Simulation summary

monoclinic hafnia (space group P2₁/c), Ti-on-Hf substitution neighboring a Lu-on-Hf substitution (Ti_Hf–Lu_Hf), charge +1, spin 1, about C1 symmetry, nucleus: Hf with 7 O at 2.03 to 2.21 Å, 4.46 Å from the atom with the most spin by DD-PBE0 on HSE06 geometries (remark: hardly checked against measurements for such a metal; the isotropic part lacks core polarization) -> isotropic hyperfine coupling constant of ¹⁷⁷Hf -9.29 MHz, ¹⁷⁷Hf anisotropic hyperfine parameter b (A∥ = a + 2b) 0.58 MHz
HfZrO4 (space group Pc), S on O's site, polar orthorhombic phase, Hf and Zr in alternate (001) planes, charge +3, spin 1/2, on the O site with 2 Hf and 1 Zr at a mean 2.11 Å, about C1 symmetry, nucleus: Hf with 6 O at 1.97 to 2.31 Å and 1 S at 2.51 Å, 2.51 Å from the atom with the most spin by DD-PBE0 on HSE06 geometries (remark: this charge is never the stable one; the isotropic part lacks core polarization) -> isotropic hyperfine coupling constant of ¹⁷⁷Hf 89.7 MHz, ¹⁷⁷Hf anisotropic hyperfine parameter b (A∥ = a + 2b) 13.9 MHz